Calculated properties

Crystal, Symmetry, Case, Method, Remark, Result, experiment
GeSi4C4Sn, No. 44, -1% isotropic strain within the (001) plane, DFT (PBE), -, largest Si–ligand distance in the first coordination shell 1.958 angstrom; out-of-plane strain ε⊥ for the (001) orientation 0.678 %, -
CuAu-ordered AlGaN2, -, -, PET-OMat-S (machine-learned potential), -, single-crystal elastic constant C44 159.6 GPa, -
HfTi3N2, No. 38, -, DFT (PBEsol), -, V/N 13 Å3/atom, -
Co3Ni2Si10, No. 12, -, GFN1-xTB (tight binding), -, V/N 14 Å3/atom, -
YHo3N4, No. 221, -, HSE06+D3(BJ), -, net spin moment 1.5 Bohr magnetons per atom, -
SnPbSeTe, R3m, -, rVV10, -, V/N 32 Å3/atom, -
Cd2ZnS3, No. 156, -, DFT-LDA, -, shear modulus (VRH average) 21.94 GPa; polycrystalline Young's modulus (Hill) 59.51 GPa; single-crystal elastic constant C11 100.4 GPa; single-crystal elastic constant C12 51.00 GPa; single-crystal elastic constant C13 49.38 GPa, -
InGa3O6, No. 8, -, DFT (PBEsol), -, V/N 11 Å3/atom, -
AlB3N4, No. 44, pressure: 3 GPa, r²SCAN+D3(BJ), -, largest Al–ligand distance in the first coordination shell 1.686 angstrom; relative volume change -6.716 %, -
PbGe7, No. 25, -, DFT (PBEsol), -, min. optical phonon freq. at Γ (imag. as negative) 38.54 1/cm, -
wurtzite CuCl, P63mc, -, DFT (PBE), -, unit cell dimension a 3.819 angstrom; lattice parameter c 6.324 angstrom; density ρ 4.115 g/cm³; mean distance to the closest neighbouring atom 2.333 angstrom; shortest Cu–neighbor distance in the first coordination shell 2.333 angstrom; largest Cu–ligand distance in the first coordination shell 2.356 angstrom, "a = 3.91, c = 6.42 Å (wurtzite, 298 K); CuCl (cubic, F-43m): density 4.14 g/cm³ (298 K)"
CoAl2, Cmmm, -, DFT-LDA, -, D(E) averaged from about 0.2 eV below to about 0.2 eV above EF 0.417 states/eV per atom, -
HfZrO4 (hafnium zirconate), No. 115, -1.6% axial strain in the [110] direction, DFT (PBEsol), -, calculated min. direct gap 4.256 eV, -
TiMnO4, No. 65, -, DFT (PBE), doubtful, lattice parameter b 6.449 angstrom, -
InAl3B2N6, No. 156, -, GW (G0W0@PBE), -, calculated VBM–CBM gap 2.0 eV, -
YBa2NbO6, No. 123, -, r2SCAN meta-GGA, doubtful, directionally averaged hole effective mass (harmonic mean) 0.722 m_e, -
KFeTe2, No. 15, +1.5% isotropic strain within the (010) plane, HSE06 hybrid DFT, -, calculated VBM–CBM gap 1.4 eV, -
TiSiC2, P63mc, +1.6% biaxial strain in the (11-20) plane, DFT (PBE), -, min. optical phonon freq. at Γ (imag. as negative) 79.80 1/cm, -
W2MoS4Se2, -, "sheet, under an in-plane biaxial strain of -1.5%", r2SCAN meta-GGA, doubtful, electron affinity χ 4.0 eV, -
Nb6SiC2N3, No. 38, -0.8% axial strain in the [001] direction, DFT (PBE), -, D(E) averaged from about 0.4 eV below to about 0.4 eV above EF 0.526 states/eV per atom; total energy per atom referenced to zero strain 0.770 meV atom⁻¹; longitudinal stress in uniaxial tension (+) or compression (−) -2.089 GPa, -
Ni4SiTi3, Pm, -, DFT (PBEsol), -, formation energy -0.5 eV/atom, -
C15 LuAl2, -, -, r2SCAN meta-GGA, -, B0 91 GPa, -
As5P3O12, No. 1, -, SevenNet-0+D3(BJ) (machine-learned potential), doubtful: it relaxed to a cell whose proportions differ from the given one's by over 8%, formation energy -1.4 eV/atom, -
Sc2Ni2SnTe, R3m, -, DFT (PBE), -, calculated VBM–CBM gap 0.2 eV, -